Calculated properties

Task: estimate the HSE06 result for a defect pair of Sc incorporated on the Hf sublattice and interstitial Li (Sc_Hf–Li_i) in baddeleyite-type HfO2 (charge +1, spin 1/2, about C1 symmetry, nucleus: O with 3 Hf at 2.03 to 2.18 Å, 2.79 Å from the atom with the most spin).
Answer: ¹⁷O A-tensor eigenvalue of smallest magnitude -0.13 MHz, ¹⁷O A-tensor eigenvalue of intermediate magnitude -0.50 MHz, ¹⁷O HFC principal value Aii (greatest in magnitude) -19.3 MHz and core-polarization contribution to the ¹⁷O isotropic hyperfine coupling constant 5.24 MHz

Q: What does r2SCAN-D4/SMD//B3LYP-D4 give for Si-Si bond cleavage in Si(OH)3-SiH2PH2 by OH⁻ in aqueous solution (P-doped Si cluster model) (microsolvated by 3 extra waters, 1 mol/L etchant, associative route) (remark: this method missed its lab check)?
A: The G(reactant complex) − G(separated reactants) at 25 °C is -23.1 kJ/mol, the first transition-state free energy with respect to infinitely separated reactants (silicon–oxygen bond formation and hydrogen transfer, 25 °C) is 32.5 kJ/mol, the Gibbs free energy at 25 °C of adduct intermediate Int1 referenced to the infinitely separated reactants is 15.9 kJ/mol, the Gibbs free energy of the second intermediate (bond cleaved, new group on the central atom) relative to the separated reactants at 25 °C is -25.9 kJ/mol, the Gibbs free energy of TS3 (H transfer) relative to the separated reactants at 25 °C is -24.0 kJ/mol and the Gibbs energy ΔG of the post-reactive complex relative to the reactants at infinite separation (25 °C) is -113.2 kJ/mol.

Task: estimate the HSE06 on r2SCAN geometries result for cubic SrTiO3 (Pm-3m) with W on 12.5% of the Ti sites (2.1×10²¹ cm⁻³) (periodic array of neutral dopants, at the undoped r2SCAN lattice, no spin-orbit coupling) (remark: not checked against measurements; unreliable, as the coarse k-mesh may polarize the carriers falsely).
Answer: valence band edge spin splitting (minority minus majority) -0.010 eV and Ec(minority spin) − Ec(majority spin) 0.674 eV

Q: What does r2SCAN ΔSCF on r2SCAN+rVV10 geometries give for an N atom (bonded to 5 Ta of the surface) of reacted NO (split into N (on Ta) and O (on Ta)) on bare Ta(110) (coverage 0.81 per nm²) (remark: other products may be lower)?
A: The BE(N 1s) relative to the Fermi edge with single-line experimental calibration is 397.10 eV.